compound & space group & system & functional & remark & result \\
\hline
hexagonal La$_{2}$O$_{3}$ & No. 164 & Fe$_\text{La}$ defect & DD-RSH-CAM & this method missed its lab check on levels & PL FWHM (300 K, hole capture, initial charge -1) 0.85 eV \\
the gas-phase protolysis Zr(OH)3Cl + H2O → Zr(OH)4 + HCl & - & - & ωB97X-D3(BJ) & - & ΔS$_{r}$(T = 298 K, P = 1 bar) 11.0 J/(mol K); ΔZPE_rxn -12.4 kJ/mol \\
a-InGaZnO$_{4}$ with 6.9 surface OH sites per nm² & - & band of the symmetric Ga-C stretch of CH3 bonded to Ga (one mode per cell) at the reacting site before the step O-GaMe2* + H2O → O-GaMe(OH)* + CH4 (earlier: GaMe3 binds at O-H and loses Me as CH4), slab model with a cell area of 1.2 nm² & r2SCAN+rVV10 & not checked against measurements; one small patch, and a learned potential made the glass & IR band intensity per simulation cell (electric field along the surface normal) 14 km/mol \\
GaP & - & Hf diffusing interstitially, path: the lowest for long-range travel, charge +4 & hybrid DFT (HSE06) & not checked against measurements & lowest principal value of the migration dipole tensor, P$_{saddle}$ − ⟨P$_{ground}$⟩ with the ground state averaged over its orientations (positive when it dilates the lattice) -7.8 eV; intermediate principal component of the activation elastic dipole, saddle point minus orientation-averaged ground state (positive if it expands the crystal) 5.1 eV; largest eigenvalue of ΔP$_{ij}$ = P$_{ij}$(saddle) − ⟨P$_{ij}$(ground state)⟩ averaged over orientations (positive for lattice expansion) 5.1 eV \\
S ingress at the Al-terminated (110) face of Al$_{3}$Ta & - & θ = 1.4 S atoms nm⁻², penetration from the preferred surface site to the preferred site 2.15–5 Å deep & r2SCAN+rVV10 on rescaled rev-vdW-DF2 geometries & not checked against measurements; the saddle leads to a state with a displaced host atom & overall barrier height excluding zero-point energy 6.73 eV \\
alpha-quartz SiO2 & P3221 & Al on Si's site next to C on Si's site, in its lowest form at each charge & hybrid DFT (HSE06) & the supercell may bias an open shell's anisotropy; not checked against measurements & rate of change of formation energy with (001) in-plane biaxial tensile strain at charge 0 -13 meV/%; rate of change of the formation energy with uniaxial-stress tensile strain along [100], q = 0, lowest value over orientations -26 meV/%; strain derivative of the defect formation energy for uniaxial stress along [100] (tensile strain positive), charge state 0, maximum over defect orientations 29 meV/% \\
β-N$_{4}$Si$_{3}$ & - & nearest-neighbor Ge$_\text{Si}$–Ge$_\text{Si}$ pair, charge -1, spin 1/2, about C1 symmetry, nucleus: Ge with 4 N at 1.81 to 1.83 Å, part of the defect, 3.2 Å from the atom with the most spin & DD-PBE0 on HSE06 geometries & this charge is never the stable one; the isotropic part lacks core polarization & a$_{iso}$(⁷³Ge) 0.01 MHz; ⁷³Ge anisotropic hf coupling A$_{aniso}$ (A∥ = A$_{iso}$ + 2A_aniso) -0.15 MHz \\
MgZnSe2 & P-4m2 & Bi on Zn's site, an ordered alloy & DD-RSH-CAM & this charge state isn't settled & d$_{NN}$(Bi–Se) at q = +2 2.71 Å; displacement of Bi from the lattice site in charge state +2 0.02 Å \\
MgO & - & nearest-neighbor Ti$_\text{Mg}$–F$_\text{O}$ pair, lowest-energy configuration for each charge state & DD-r2SCAN & the pair may not be bound; the supercell may bias an open shell's anisotropy; not checked against measurements & lowest (most negative or least positive) strain derivative of the formation energy among defect orientations, (001) biaxial tension, charge state +2, Fermi level at the valence band maximum -112 meV/%; largest (most positive) strain derivative of the formation energy among defect orientations, (001) biaxial tension, charge state +2, Fermi level at the valence band maximum -80 meV/%; strain sensitivity of the defect formation energy under [110] uniaxial tensile stress, signed minimum over orientations (q = +2, Fermi level at VBM) -53 meV/%; max ∂E$_{form}$/∂ε for [110] uniaxial stress, tension positive, maximum taken over orientations, charge state q = +2, ε$_{F}$ = VBM -38 meV/% \\
Si$_{2}$H$_{6}$(ad) → 2 SiH$_{3}$(ad) on Si-terminated NbSi$_{2}$(10$\bar{1}$2), precovered with 13.7 Si per nm² & - & periodic surface cell of 1.53 square nanometres & harmonic transition-state theory on r2SCAN+rVV10//rev-vdW-DF2 & the same calculation in rev-vdW-DF2 missed its lab check on clean surfaces' barriers; the layer has a lower arrangement that the search missed & lg(k$_{fwd}$/s⁻¹) at 200 °C 2.3; lg(k$_{fwd}$/s⁻¹) at 300 °C 3.9; lg(k$_{fwd}$/s⁻¹) at 400 °C 5.1; 300 °C reverse rate constant per site at unit coverages, log10(k/s⁻¹) -6.5; log₁₀ of the surface reaction probability per collision from the gas phase at 300 °C -7.7 \\
bixbyite In$_{2}$O$_{3}$ & - & As$_\text{O}$ defect, total magnetic moment 0 μB for q = +5 and 1 μB for q = +4, metastable configuration at q = +5 & hybrid DFT (HSE06) & it has rearranged away from the named sites; one charge is never the lowest (negative U); an unsure charge correction; such values missed their lab check & E$_{rel}$ (q = +5, from the q = +4 geometry) 1.64 eV \\
Co_i in amorphous TiSi$_{2}$O$_{6}$ & - & q = 0, average of the lowest-energy sites of the cells & DFT (r2SCAN) & a learned potential made the glass; charge or spin leaves the guest in some cells & Bader charge on the Co atom 0.72 e; total spin magnetic moment 1 μ_B \\
bare θ-TaN(0001), ending in Ta & - & ordered monolayer of the amine C4H11N (R-NH2 → RNH2*, R = butyl), 5.38 molecules per nm², 2 per cell & optB88-vdW on rev-vdW-DF2 geometries & not checked against measurements; the uncoated surface has a lower, rebuilt form & per-molecule reaction energy ΔE$_{r}$ (from the uncoated surface and gaseous reactant, ΔE$_{r}$ < 0 favorable) -1.41 eV \\
homogeneous gas reaction in which Ni(CO)$_{3}$ oxidatively adds H$_{2}$S to afford NiH(SH)(CO)$_{3}$ & - & - & PBE0-D3(BJ)//ωB97X-D3(BJ) & the same calculation in ωB97M-V missed its lab check on activation energies & enthalpy of activation at 298 K (singlet pathway, from separated reactants) 88.6 kJ/mol \\
cubic SrTiO$_{3}$ (Pm-3m) with a 6.25% Sn fraction on the Ti sublattice (1.0×10²¹ cm⁻³) & - & periodic dopants in charge state q = 0, undoped lattice parameters from r2SCAN, w/o SOC & TASK on r2SCAN geometries & not checked against measurements; forms that distort the whole host were lower & number of itinerant carriers in the host bands per dopant 0.00 \\
a-InGaZnO (In:Ga:Zn = 4:1:1) & - & In atom (bonded to 6 O; 2.76 Å from the defect) at an O vacancy holding two H (charge +2; as one H on metal and a hydroxyl; the missing O was bonded to 3 In; nearest metals In at 2.1 Å, In at 2.1 Å, In at 2.2 Å, In at 3.0 Å and In at 3.5 Å) & DFT (r2SCAN) & such values missed their lab check, which had only other elements; a learned potential made the glass; the structure isn't a minimum in HSE06 & ¹¹⁵In quadrupole coupling C_Q (eQV_zz/h) -195 MHz; η$_{Q}$ 0.81 \\
an extra Na atom in amorphous W36Si14N50 & - & relaxed from the largest voids, mean over sites & DFT (r2SCAN) & a learned potential made the glass & net Bader charge on Na at the saddle point of the lowest-barrier jump 0.83 e; QTAIM atomic volume of Na at the saddle point of the hop with the smallest migration barrier 7.4 Å^3; local moment on the Na atom at the top of the lowest migration barrier 0 μ_B; Na nearest-neighbor distance in the transition state of the easiest hop 2.13 Å \\
H/Si(110) (H-capped everywhere but the reacting site) & - & band of the rock of CH3 bonded to Ga (mixed with the rock of CH3 bonded to Si; the highest in wavenumber of 3 such; one mode per cell) at the reacting site after the step Ga(CH3)3(g) → Ga(CH3)2* + CH3* (at two bonded surface atoms (bare Si and bare Si)), slab model with a cell area of 1.3 nm² & rev-vdW-DF2 & not checked against measurements; the product may have lower forms & IR band intensity per simulation cell (electric field along the surface normal) 15 km/mol \\
SiO2 on Si(001) & - & Si dangling bond (backed by three Si, a centre of the Pb family) with added H near the interface, 1.0 Å into the Si from interface 1 & DFT (r2SCAN) & one site in one model; a lower structure may be missing; the same calculation in HSE06 missed its lab check & reaction energy ΔE for passivation with a reservoir of H$_{2}$ molecules (Fermi level in the middle of the silicon band gap, negative when exothermic) -1.17 eV \\
a-InGaZnO (In:Ga:Zn = 5:1:6) & - & O atom (bonded to 1 In, 1 Ga and 2 Zn; 3.38 Å from the defect) at an O vacancy (charge +2; the missing O was bonded to 4 Zn; nearest metals Zn at 2.0 Å, Zn at 2.1 Å, Zn at 2.1 Å, Zn at 2.3 Å and Ga at 3.3 Å) & DFT (r2SCAN) & not checked against measurements; a learned potential made the glass; without the cell's charged background, about 0.2 eV higher per unit of positive charge; with the core hole its sign may differ & O 1s binding energy shift without final-state effects, relative to the O average in the defect-free film -0.31 eV; initial-state oxygen 1s core-electron binding energy minus that of the same atom without the defect -0.18 eV \\
otherwise clean InP(110) surface & - & reaction AsH3(g) + CH3* → AsH2* + CH4(g) (exchange with a surface group; the molecule's H atom bonds to the surface group's C atom, and the rest of the molecule stays on the surface) at a surface In atom, H bonded to a neighbouring P, A = 1.47 nm² per cell & rev-vdW-DF2//r2SCAN+rVV10 & not checked against measurements & adsorption energy before reaction (negative if bound) -0.56 eV; overall reaction energy, from separated reactants to separated products -1.09 eV; E(adsorbed products) − E(separated reactants), before desorption -1.27 eV; desorption energy of the gas-phase product 0.19 eV \\
pre-reaction complex of the gas-phase protolysis Pt(CH$_{3}$O)(CH$_{3}$)(CO)$_{2}$ + CH$_{3}$OH → Pt(CH$_{3}$O)$_{2}$(CO)$_{2}$ + CH$_{4}$ & - & singlet state & ωB97X-D3(BJ) & - & length of the Pt–C bond that is cleaved in the reaction 2.06 Å; Pt–C Mayer BO (bond cleaved in the reaction) 0.91; length of the H–O bond that is cleaved in the reaction 0.98 Å; H–O Mayer BO (bond cleaved in the reaction) 0.93; Pt–O distance (bond formed in the reaction) 3.47 Å; Mayer bond order of the Pt–O bond formed in the reaction 0.02 \\
a single Cr adatom on Pt(111) & - & - & RPBE & the same calculation in r2SCAN+rVV10 missed its lab check on metal adatoms & atomic adsorption energy with respect to the isolated atom (negative means binding) -3.107 eV \\
rhombohedral BaTiO3 & R3m & Se on O's site, with the pure elements as reservoirs & hybrid DFT (HSE06) & not checked against measurements & defect formation energy with E$_{F}$ halfway between the VBM and CBM 5.35 eV; ground-state defect charge for E$_{F}$ − E$_{V}$ = E$_{g}$/2 0.00 e; E$_{f}$(q = +4, E$_{F}$ = E$_{VBM}$) -0.85 eV; E$_{f}$(q = +2, E$_{F}$ = E$_{VBM}$) 1.90 eV; E$_{f}$(q = 0, E$_{F}$ = E$_{VBM}$) 5.35 eV \\